The (P_C + C_i) complex in 4H-carborundum (space group P63mc) (on the hexagonal site of C, net spin 0 μB at charge +3 and 1 μB at charge +2, in a metastable form at charge +2) was studied in HISS (remark: it has rearranged away from the named sites; the pair isn't bound at some charges; such values missed their lab check), where its Eem^vert (e⁻ capture, initial q = +3) equals 0.96 eV, its vertical photoionization energy for electron emission from charge state +2 equals 2.54 eV, its photon energy of vertical emission on hole capture at charge +2, if radiative equals 1.14 eV and its vertical optical transition energy for hole ionization at q = +3 equals 2.72 eV.
Ge_3≡Ge• + OH near the SiO2/Ge(001) interface (1.0 Å into the Ge from interface 2) was studied in r²SCAN (remark: one site in one model; its depth differs with its charge; this method missed its lab check), where its O–H bond length in charge state 0 equals 0.972 Å, its oxygen–hydrogen harmonic stretching wavenumber, charge state 0 equals 3571 cm^-1, its anharmonically corrected O-H stretching frequency, q = 0 equals 3321 cm^-1, its harmonic O–²H stretching frequency, charge state 0 equals 2600 cm^-1 and its anharmonic O-D stretch wavenumber at charge state 0 equals 2468 cm^-1.
Within PBEsol, rutile TiO2 with 1 Ti replaced by Pb and 2 by Ta in a supercell of 16 formula units (lowest arrangement found, stress-free, space group P1, the ideal rutile cell's axes a ≤ b) (remark: not checked against measurements; the rutile cell can't hold a distortion that may lower it) is found to have an a of 4.665 Å, a lattice parameter b of 4.668 Å, a lattice constant c of 3.011 Å, a cell volume divided by the number of formula units of 32.78 Å^3 and a maximum angular distortion of the unit cell from 90° of 1.2 degrees.
The point defect Cr_i in wurtzite beryllium monoxide (space group P63mc) was studied in DD-RSH-CAM (remark: the guest may have taken a host atom's site), where its distance between Cr and its nearest neighbor O in the -1 charge state equals 1.93 Å.
Within r2SCAN+rVV10, the reaction Ge-S + NH3 → Ge-NH2 + H-S of one molecule with one Ge-S bond in a-GeS2 (at one 2.15 Å bond picked for a low transition state, with the attacked Ge bonded to 3 S, and the leaving S to 2 Ge at an angle of 105° to the bond) (remark: this method missed its lab check on reaction energies; a learned potential made the glass; other bonds change too; includes a settling of the glass itself) is found to have an E(product) − E(empty glass) − E(free molecule) of -0.91 eV.
Within binary-encounter-Bethe (BEB) theory on G0W0 levels//ωB97X-D3(BJ), gaseous Mo(CO)4(PMe3) (name: tetracarbonyl(trimethylphosphine)molybdenum) (remark: not checked against measurements) is found to have a maximum total ionisation cross section by electron impact of 32.4 Å² and an electron impact energy at maximum σ_ion of 77 eV.
Within transition-state theory on RPBE with PBEsol's prefactor, a single Zr adatom at a triangular-microfacet step edge (B step) on the (111) face of Pt (remark: the same calculation in r2SCAN+rVV10 missed its lab check on barriers; the adatom is metastable, as it's lower once it enters or rearranges the surface; the program warned about an electronic state) is found to have an edge-diffusion jump rate per path along the base of the step at 25 °C of 5400 s⁻¹, an edge-diffusion jump rate per path along the base of the step at 100 °C of 280000 s⁻¹, an edge-diffusion jump rate per path along the base of the step at 250 °C of 2.6e+07 s⁻¹ and an edge-diffusion jump rate per path along the base of the step at 400 °C of 3.2e+08 s⁻¹.
The (C_Si + Ge_Si) complex in beta-trisilicon tetranitride (in its lowest form at each charge) was studied in HSE06 (remark: not checked against measurements), where its (-/2-) charge transition level above the VBM equals 4.18 eV, its pressure coefficient of the energy separation from the VBM up to the (-1/-2) level equals 15 meV/GPa and its d(EC − ET)/dp, -1/-2 level equals -1 meV/GPa.
A Ga atom (bonded to 3 N at 1.87 to 1.89 Å and 1 H at 1.95 Å; bonded to the added H; 3.4 Å into the GaN from the interface at the N face (000-1) of GaN) at interstitial H (charge +1; 5.4 Å into the GaN from the interface at the N face (000-1) of GaN) in a stack of Al2SiO5 on GaN(0001) was studied in HSE06 ΔSCF (remark: atoms' shifts narrowly missed their lab check; one small model of the interface), where its ΔEB(Ga 2p) relative to the same atom in the defect-free system equals 1.26 eV.
Within HSE06 ΔSCF on r2SCAN geometries, an In atom (with a share of the trapped electrons; neighbours O at 2.06, 2.21 and 2.33 Å; nearest metal Ga at 2.70 Å; 2.45 Å from the defect) at interstitial H (charge -1; as a hydroxyl; nearest metals Zn at 2.3 Å, Zn at 2.4 Å, In at 2.4 Å, Zn at 2.5 Å and Ga at 3.3 Å) in a-In–Ga–Zn–O with cation ratio In:Ga:Zn = 2:1:2 (remark: not checked against measurements; a learned potential made the glass; it may ionize in a larger cell; metals trap two of the electrons, and in HSE06 such forms are almost never as stable as charge +1; without the cell's charged background, about 0.2 eV higher per unit of positive charge) is found to have an In 3d core-level binding energy shift relative to the In average in the defect-free film of -0.66 eV.
A Ga atom (neighbours O at 1.82, 1.87 and 1.89 Å; H at 1.58 Å; nearest metal Zn at 2.86 Å; 1.58 Å from the defect) at an O vacancy with one H 2.0 Å away (charge 0; as H on metal; the missing O was bonded to 2 Ga and 1 Zn; the metals nearest to the vacant site are Ga at 1.6 Å, Zn at 2.1 Å, Ga at 2.3 Å, Ga at 3.1 Å and Zn at 3.1 Å) in a-In–Ga–Zn–O with cation ratio In:Ga:Zn = 1:2:1 was studied in r²SCAN (remark: not checked against measurements; a learned potential made the glass; this method's Ga and In couplings were 30 to 70% too small in two measured radicals; the isotropic part lacks core polarization; this form is never the stable one in HSE06), where its a_iso for ⁶⁹Ga equals 53.2 MHz, its principal value of A(⁶⁹Ga) with the smallest magnitude equals 46.9 MHz, its principal ⁶⁹Ga hyperfine coupling constant of intermediate magnitude equals 47.3 MHz and its ⁶⁹Ga hyperfine coupling Azz (largest-magnitude principal value) equals 65.4 MHz.
The (Sn_Ge + V_Si) complex in zinc blende SiGe (an ordered alloy, charge 0, spin 1, about C3v symmetry, nucleus: Ge with 3 Si at 2.40 to 2.45 Å, with the most spin, mean of 3 alike) was studied in HSE06 (remark: the ground state is unsure; probably depends on the cell's size), where its net unpaired spin inside the atomic Voronoi polyhedron equals 0.272 electrons, its PAW-sphere s spin population of the atom equals 0.031 electrons and its integrated p spin density inside the atomic PAW sphere equals 0.129 electrons.
An O atom (bonded to 1 In and 3 Ga; 3.21 Å from the defect) at an O vacancy (charge 0; the missing O was bonded to 1 In, 2 Ga and 1 Zn; nearest metals In at 1.6 Å, Ga at 1.7 Å, Ga at 2.3 Å, Zn at 2.8 Å and Ga at 3.4 Å) in a-In–Ga–Zn–O with cation ratio In:Ga:Zn = 2:3:1 was studied in HSE06 on r2SCAN geometries (remark: such values missed their lab check; a learned potential made the glass), where its electric quadrupole coupling constant C_Q of the O-17 nucleus equals 2.59 MHz.
An O atom (bonded to 4 In at 2.12 to 2.42 Å) in amorphous In2O3 (defect-free, quenched sample 6) was studied in LAK on r2SCAN geometries (remark: such values missed their lab check; a learned potential made the glass), where its electric quadrupole coupling constant C_Q of the O-17 nucleus equals 1.58 MHz.
The ligand transfer F* + Ga(CH3)3 → CH3* + GaF(CH3)2, which hands CH3 to a top Sn atom (originally bonded to 6 F) on SnF4(001) slab (1.65 nm² cell) was studied in HSE06-D3(BJ)//r2SCAN+rVV10 (remark: not checked against measurements), where its energy of the separated products relative to the separated reactants equals -1.31 eV, its reaction energy from the separated reactants to the adsorbed products, before desorption equals -2.19 eV and its energy change on desorption of the gaseous product equals 0.88 eV.
The reaction Hf-O + H2S → Hf-SH + H-O of one molecule with one Hf-O bond in a-HfSiO4 (at one 2.06 Å bond picked as typical, with the attacked Hf bonded to 6 O, and the leaving O to 3 Hf at angles of 111° and 115° to the bond, in the product) was studied in r2SCAN+rVV10 (remark: a learned potential made the glass; other bonds change too; the attacked bond doesn't fully break), where its Hf(attacked)–O(leaving) distance equals 2.21 Å, its internuclear distance r between the attacked hafnium and the sulfur of the attacking molecule equals 2.75 Å, its d(S_molecule–H_transferred) equals 2.71 Å and its O···H distance (leaving atom to transferred atom) equals 0.98 Å.
Within HSE06 (partly with r2SCAN force constants) + T-matrix and Boltzmann transport, interstitial Fe in cubic BAs (space group F-43m) (charge +1, 3 unpaired electrons, no free-carrier scattering, 1e20 defects/cm³) (remark: the same calculation in r2SCAN missed its lab check on dopants that give free carriers; leaves out scattering by the defect's spin or reorientation; rough, as its electronic state depends on the k-points) is found to have a κL reduction at 300 K of 91 % and a 300 K thermal resistivity rise due to defects of 6.6 m K/kW.
An O atom (bonded to 4 In; to 2 In and 1 Zn without the defect; 2.67 Å from the defect) at interstitial H (charge -1; as a hydroxyl; nearest metals Zn at 2.4 Å, In at 2.6 Å, In at 2.7 Å, In at 3.0 Å and In at 3.3 Å) in amorphous In-Ga-Zn oxide (In:Ga:Zn = 4:1:1) was studied in r²SCAN (remark: such values missed their lab check; a learned potential made the glass; metals trap two of the electrons, and in HSE06 such forms are almost never as stable as charge +1; includes a lasting rearrangement of the glass), where its electric quadrupole coupling constant C_Q of the O-17 nucleus equals -2.16 MHz and its quadrupole asymmetry parameter η equals 0.45.
Within harmonic transition-state theory on RPBE//rev-vdW-DF2, the transfer of one hydrogen atom from NH3* to the surface, leaving NH2*, on CoAl(110) (Al/Co-terminated, 6.6 preadsorbed Al(CH3)/nm²) (0.91 nm² cell) (remark: the layer rearranges into a higher form than its reference, and a lower one may exist) is found to have a base-10 logarithm of the per-site reverse rate constant in s⁻¹ at 300 °C and unit coverages of 3.2 and a log10 of the reactive sticking coefficient at 300 °C, neglecting site blocking by the layer of -17.7.
Ge_1 on Os(0001) was studied in RPBE (remark: not checked against measurements), where its adatom adsorption energy, E_ads = E(slab+atom) − E(slab) − E(atom) equals -4.446 eV.
An O atom (bonded to 1 In and 2 Ga; 3.40 Å from the defect) at an O vacancy (charge 0; the missing O was bonded to 1 In, 2 Ga and 1 Zn; nearest metals In at 1.6 Å, Ga at 2.0 Å, Zn at 2.1 Å, Ga at 2.2 Å and Zn at 3.6 Å) in amorphous In-Ga-Zn oxide (In:Ga:Zn = 1:3:2) was studied in HSE06 on r2SCAN geometries (remark: such values missed their lab check; a learned potential made the glass), where its electric quadrupole coupling constant C_Q of the O-17 nucleus equals 5.02 MHz.
Within ωB97M-V//ωB97X-D3(BJ), the gas-phase protolysis TaBr5 + PH3 → Ta(PH2)Br4 + HBr is found to have an Eckart-barrier tunneling enhancement factor at the highest saddle point at 100 °C of 1.1, an Eckart-barrier tunneling enhancement factor at the highest saddle point at 200 °C of 1.1, an Eckart-barrier tunneling enhancement factor at the highest saddle point at 300 °C of 1 and an Eckart-barrier tunneling enhancement factor at the highest saddle point at 400 °C of 1.
The point defect C_O in rock salt magnesium monoxide (net spin 0 μB at charge +4 and 1 μB at charge +3) was studied in HSE06 (remark: it has rearranged away from the named sites; one charge is never the lowest (negative U); an unsure charge correction; such values missed their lab check), where its relaxation energy in charge state +4, from the equilibrium geometry of charge state +3 equals 2.24 eV, its Huang-Rhys parameter for charge state +4, from the relaxed geometry of charge state +3 equals 30, its accepting-mode phonon energy ħΩ for charge state +4, along the +4/+3 configuration coordinate equals 73 meV, its relaxation energy in charge state +3, from the equilibrium geometry of charge state +4 equals 2.73 eV, its Huang-Rhys parameter for charge state +3, from the relaxed geometry of charge state +4 equals 52 and its accepting-mode phonon energy ħΩ for charge state +3, along the +4/+3 configuration coordinate equals 49 meV.
The (Si_Hf + Zr_Hf) complex in polar orthorhombic hafnium(IV) oxide (space group Pca21) (charge -1, spin 1/2, about C1 symmetry, nucleus: Zr with 7 O at 2.06 to 2.26 Å, part of the defect, 3.26 Å from the atom with the most spin) was studied in DD-PBE0 on HSE06 geometries (remark: the electron may be partly the host's own; the isotropic part lacks core polarization), where its axial hyperfine parameter b of ⁹¹Zr (defined by A∥ = a + 2b) equals 0.14 MHz.